Computed values

With LDA, we obtain for orthorhombic TaSiC2 [Pmm2] (remark: doubtful) a mean Fermi velocity of 3.636 10⁵ m/s.

Calculations on trigonal Mg2CdZnO4 [P3m1] (at 3 GPa) with PBE+U (remark: doubtful) yield a mean electronic relative permittivity of 4.079.